First-principles data

Within HSE06, substitutional sodium on the barium site (site 2 of 2) in barium titanate (C2221, No. 20) (sublattice concentration 1/6) is found to have a theoretical electronic gap between occupied and empty levels of 1.833 eV, a total spin magnetic moment of the cell of 1 μ_B and a maximum spin magnetic moment on a single atom of 0.497 μ_B.